Task: estimate the DFT (r2SCAN) result for Pd2CdF6 in #18.
Answer: largest local moment 1.35 μB, μ_0M_s 0.00 T and energy of the lowest non-ferromagnetic order relative to the ferromagnetic state -116 meV per magnetic atom

Task: estimate the r2SCAN+rVV10 result for Bi2Se2S in #166.
Answer: average volume per atom 28 Å³/atom